At the DFT-r2SCAN level, Al5Ge (131) in Cmmm shows a work function of 4.17 eV.

According to DFT-r2SCAN, V2Ru (102) in I4/mmm has a work function of 4.23 eV.